First-principles data

## trigonal tantalum nitride (Ta2N) [P-3m1, trigonal], Cu randomly substituted for Ta, Ta-site fraction 5%, overall site fraction 3.0/100
PBEsol results
typical nearest-neighbor distance d(Cu–Cu): 3.77 Å
typical nearest-neighbor distance from Cu to N: 2.45 Å
typical nearest-neighbor distance from Cu to Ta: 2.63 Å
typical nearest-neighbor distance d(N–N): 3.04 Å
typical nearest-neighbor distance from N to Ta: 2.15 Å
typical nearest-neighbor distance d(Ta–Ta): 2.94 Å